Calculated properties

Si(100)-(2×1), with one H on each dimer atom, etch step (*Si)2(*SiH)SiF + HF(g) → (*Si)2SiF2 + *SiH2 (HF breaking the Si-Si dimer bond; doped with P; P in place of a subsurface Si, two bonds from the site), 1.18 nm² cell by transition-state theory on RPBE//r2SCAN+rVV10 (remark: r2SCAN+rVV10 missed its lab check on barriers; a state is metallic, and so sensitive to the k-mesh; for very heavy doping, and the dopant's effect is uncertain by about 0.1 eV) => log10 of the forward rate per vacant site (s⁻¹) from the gas at a reactant partial pressure of 1 Torr and 25 °C -20.3, log10 of the forward rate per vacant site (s⁻¹) from the gas at a reactant partial pressure of 1 Torr and 250 °C -10.2, log10 of the forward rate per vacant site (s⁻¹) from the gas at a reactant partial pressure of 1 Torr and 600 °C -4.7